Simulation summary

formula; symmetry; functional; result
IrPtZn4Si2; #187; r2SCAN; "number of electrons in occupied 3p states per Si atom 3.4; centre of gravity of the occupied Si 3p states with respect to the Fermi energy -4.78 eV"
Rh4PtIn5; P4/mmm; r2SCAN; "number of electrons in occupied 4d states per Rh atom 8.5; centre of gravity of the occupied Rh 4d states with respect to the Fermi energy -2.50 eV; number of electrons in occupied 5d states per Pt atom 9.1; centre of gravity of the occupied Pt 5d states with respect to the Fermi energy -3.50 eV; number of electrons in occupied 5s states per In atom 0.9; centre of gravity of the occupied In 5s states with respect to the Fermi energy -7.07 eV"
Au3SbS3; #161; r2SCAN; "number of electrons in occupied 5d states per Au atom 9.6; VBM-referenced center of mass of the occupied Au 5d partial DOS -3.09 eV; number of electrons in occupied 5s states per Sb atom 1.8; VBM-referenced center of mass of the occupied Sb 5s partial DOS -8.42 eV; number of electrons in occupied 5p states per Sb atom 2.5; number of electrons in occupied 3p states per S atom 4.6"
RbHgFe2Br8; #2; r2SCAN+U+rVV10; "number of electrons in occupied 4p states per Br atom 5.5; VBM-referenced center of mass of the occupied Br 4p partial DOS -1.99 eV"
Sr6YRh(BO3)6; #148; r2SCAN; "number of electrons in occupied 2p states per O atom 5.0; VBM-referenced center of mass of the occupied O 2p partial DOS -3.34 eV"
Pd7AuSe2; I4/mmm; r2SCAN; "number of electrons in occupied 4d states per Pd atom 9.3; centre of gravity of the occupied Pd 4d states with respect to the Fermi energy -2.68 eV; number of electrons in occupied 5d states per Au atom 9.7; centre of gravity of the occupied Au 5d states with respect to the Fermi energy -3.80 eV; number of electrons in occupied 4p states per Se atom 4.2; centre of gravity of the occupied Se 4p states with respect to the Fermi energy -5.66 eV"
LiTlRhF6; #35; r2SCAN; "number of electrons in occupied 2p states per F atom 5.6; VBM-referenced center of mass of the occupied F 2p partial DOS -4.60 eV"
CuBrCl; #8; r2SCAN+U+rVV10; "number of electrons in occupied 3d states per Cu atom 9.4; VBM-referenced center of mass of the occupied Cu 3d partial DOS -3.40 eV; number of electrons in occupied 4p states per Br atom 5.4; VBM-referenced center of mass of the occupied Br 4p partial DOS -2.07 eV; number of electrons in occupied 3p states per Cl atom 5.5; VBM-referenced center of mass of the occupied Cl 3p partial DOS -2.49 eV"